DFT results

Formula; System; Theory; Remark; Mean initial-state chemical shift in O 1s binding energy with respect to the same sites in the defect-free host [eV]
amorphous InGaZnO4 cooled from the melt at 270 K/ps; "9 O atoms (those within 4 Å of the defect) at interstitial H (charge -1; as H on metal; nearest metals Ga at 1.6 Å, Ga at 2.3 Å, In at 2.5 Å, Ga at 3.0 Å and Ga at 3.2 Å)"; r2SCAN meta-GGA; "not checked against measurements; a learned potential made the glass; usually not the lowest form at this charge; without the cell's charged background, about 0.2 eV higher per unit of positive charge"; -0.09